| Compound | Theory | Remark | Electron injection barrier [eV] | Hole injection barrier [eV] |
|---|---|---|---|---|
| vanadium aluminum carbide (0001) (P63/mmc)/gallium nitride (11-20) (P63mc) | r²SCAN+rVV10 with HSE06 band edges | this method failed a lab check: a barrier's change between two metals on one substrate | 0.262 | 2.94 |
| I4/m Ti5Se4(100) on Fm-3m NaCl(100), fit 3 | r²SCAN+rVV10 with HSE06 band edges | this method failed a lab check: a barrier's change between two metals on one substrate | 2.12 | 4.56 |